First-principles data

MACE-MPA-0 (machine-learned potential) gives ZnHfO3 in R-3 a bulk modulus K of 153 GPa. DFT-PBEsol gives AlLiCu4 in C2/m a bulk modulus K of 118 GPa. SevenNet-0 (machine-learned potential) predicts that Ti3Si4C7 in R3m has a bulk modulus K of 198 GPa. DFT-PBEsol predicts that Co2Rh in Fd-3m has a bulk modulus K of 248 GPa. LC-ωPBE predicts that Bi2NiRuHf2 in I-42d has a bulk modulus K of 161 GPa. DFT-PBEsol predicts that RhLiCs2F6 in Fm-3m has a bulk modulus K of 43 GPa. DFT-r2SCAN gives SnHgAg2Se2Te2 in C2 a bulk modulus K of 42 GPa. DFT-r2SCAN predicts that Al3CuNi2 in P3m1 (on the lattice of Ni2AgAl3) has a bulk modulus K of 94 GPa.